r2SCAN meta-GGA gives AlCu5Ni2Pt2 (#5) an energy of formation of -0.21 eV per atom.

TPSS gives a substitutional rhenium impurity at the tungsten site in Mo5W4 (#139) (1 in every 12 substituted) a density of states within about 0.4 eV of the Fermi level of 0.610 states/eV per atom.

DFT (PBEsol) gives the (100) surface of Sc3Mo4 (I4/mmm) (6.3 Å film) a surface energy of 2.34 J/m².

HSE06 hybrid DFT predicts that a (001)-oriented surface of Al2GaPAs2 (#71) (22.7 Å thin film) (remark: doubtful: it includes the strain energy of another functional's geometry) has a surface energy of 0.61 J/m².